First-principles data

Task: estimate the r2SCAN with independent particles and HSE06's gap result for trigonal Ge2 Li1 Lu1 O6 (No. 163) (gap: HSE06, wavelength: 589, thickness: 500).
Answer: ε_∞ (IPA) 3.53

Q: What does r2SCAN with independent particles and HSE06's gap give for triclinic I2 Li2 O8 (No. 1) (gap: HSE06, wavelength: 589, thickness: 500)?
A: The ε_∞ (IPA) is 3.03.